transition-state theory on r2SCAN+rVV10 run on bare (0001) face of ruthenium, reaction Ru(tmm)(CO)3 → Ru(tmm)(CO)2* + CO* (Ru(tmm)(CO)3 = tricarbonyl(trimethylenemethane)ruthenium) at a full inhibitor layer of octylphosphonic acid (bound by OctPO3H2 → PC8H18O3* + ½ H2; 5.7 per nm²), less one molecule per cell,, 1.57 nm² cell, gas at 10 Pa (remark: not checked against measurements; from a constrained structure, not a true saddle; the final products' energy is unknown; the inhibitors move aside, over an unknown barrier; the reference layer relaxed to a lower form; with estimated vibrations) finished: log10 of the site-normalized net reaction rate in s⁻¹ at 150 °C, with competing channels neglected = -49.8, log10 of the site-normalized net reaction rate in s⁻¹ at 250 °C, with competing channels neglected = -40.5, log10 of the site-normalized net reaction rate in s⁻¹ at 350 °C, with competing channels neglected = -34.2
transition-state theory on rev-vdW-DF2//r2SCAN+rVV10 run on bare (110) face of tungsten, reaction MoCl5 → MoCl4* + Cl* at a full inhibitor layer of 1,2-ethanedithiol (bound by ethanedithiol → C2H5S2* + ½ H2; 3.4 per nm²), less one molecule per cell,, 1.48 nm² cell, gas at 10 Pa (remark: not checked against measurements; an unconfirmed saddle; other bonds change too; the inhibitors move aside, over an unknown barrier; the product can fall back, so it assumes a further step that takes 1 s; with estimated vibrations) finished: log10 of the site-normalized net reaction rate in s⁻¹ at 250 °C, with competing channels neglected = 3.6, log10 of the site-normalized net reaction rate in s⁻¹ at 400 °C, with competing channels neglected = 3.0, log10 of the site-normalized net reaction rate in s⁻¹ at 550 °C, with competing channels neglected = 2.7
transition-state theory on optB88-vdW//r2SCAN+rVV10 run on amorphous HfO2 with 6.7 OH per nm², reaction GaCl3 → GaCl2* + Cl* at a full inhibitor layer of aniline (bound by aniline + OH* → C6H6N* + H2O; 4.2 per nm²), 1.19 nm² cell, gas at 10 Pa (remark: not checked against measurements; from a constrained structure, not a true saddle; one patch of a glass that a learned potential made; the constraint may raise the top; the product can fall back, so it assumes a further step that takes 1 s; with estimated vibrations) finished: log10 of the site-normalized net reaction rate in s⁻¹ at 150 °C, with competing channels neglected = -12.1, log10 of the site-normalized net reaction rate in s⁻¹ at 250 °C, with competing channels neglected = -12.4, log10 of the site-normalized net reaction rate in s⁻¹ at 350 °C, with competing channels neglected = -12.5
transition-state theory on r2SCAN+rVV10 run on a-SiO₂ with a surface OH coverage of 4.1 per nm², reaction O-H* + Mo(NMe2)4 → O-Mo(NMe2)3* + HNMe2 (Mo(NMe2)4 = tetrakis(dimethylamido)molybdenum) at a full inhibitor layer of bis(dimethylamino)dimethylsilane (bound by SiMe2(NMe2)2 + H* → SiC4H12N* + C2H7N; 2.1 per nm²), less one molecule per cell,, 1.45 nm² cell, gas at 10 Pa (remark: not checked against measurements; one patch of a glass that a learned potential made; the reference layer relaxed to a lower form; the slab has a lower form; with estimated vibrations) finished: log10 of the site-normalized net reaction rate in s⁻¹ at 150 °C, with competing channels neglected = -0.7, log10 of the site-normalized net reaction rate in s⁻¹ at 250 °C, with competing channels neglected = -1.2, log10 of the site-normalized net reaction rate in s⁻¹ at 350 °C, with competing channels neglected = -1.6
transition-state theory on optB88-vdW//r2SCAN+rVV10 run on bare Cu(111), reaction [C5H7O2]* + HfCp(OMe)3 → OMe* + [C5H7O2]Hf(C5H5)(OMe)2* (HfCp(OMe)3 = (cyclopentadienyl)trimethoxohafnium) at a full inhibitor layer of acetylacetone (enol) (bound by Hacac → C5H7O2* + ½ H2; 2.7 per nm²), 1.48 nm² cell, gas at 10 Pa (remark: not checked against measurements; a higher saddle may lie on the way; a product has no bond to the surface, and might desorb; an unconfirmed saddle; the product can fall back, so it assumes a further step that takes 1 s; with estimated vibrations) finished: log10 of the site-normalized net reaction rate in s⁻¹ at 150 °C, with competing channels neglected = -6.1, log10 of the site-normalized net reaction rate in s⁻¹ at 250 °C, with competing channels neglected = -6.7, log10 of the site-normalized net reaction rate in s⁻¹ at 350 °C, with competing channels neglected = -8.2
transition-state theory on rev-vdW-DF2//r2SCAN+rVV10 run on bare TiN(100) slab, reaction MoCl5 → MoCl4* + Cl* at a full inhibitor layer of isopropanol (bound by iPrOH → C3H7O* + ½ H2; 5.0 per nm²), 1.78 nm² cell, gas at 10 Pa (remark: not checked against measurements; a product has no bond to the surface, and might desorb; each molecule is taken to wait as the bound ion; from a constrained structure, not a true saddle; the adsorbed precursor is ionized, so this holds only at about one per cell; the product can fall back, so it assumes a further step that takes 1 s; with estimated vibrations) finished: log10 of the site-normalized net reaction rate in s⁻¹ at 250 °C, with competing channels neglected = -1.8, log10 of the site-normalized net reaction rate in s⁻¹ at 400 °C, with competing channels neglected = -3.2, log10 of the site-normalized net reaction rate in s⁻¹ at 550 °C, with competing channels neglected = -5.3